Simulation summary

tetragonal Nb-W-Pd compound Nb₆WPd (I4/mmm, tetragonal), Zr_{Nb} (next to 12 Nb, 1 Pd and 1 W), 1 in 24
functional: PBEsol
substitution energy: 0.29 eV

tetragonal Y₂NbVSe₈ (yttrium niobium vanadium selenide) (I-4, tetragonal)
functional: PBEsol
formation energy: -0.95 eV per atom

orthorhombic LiNaCs₂TeSe (I2₁2₁2₁, orthorhombic)
functional: BEEF-vdW
theoretical band gap: 2.09 eV

PdNi2 (P-3m1), (10-10) surface, 6.7 Å film
functional: r2SCAN
theoretical band gap: 0.00 eV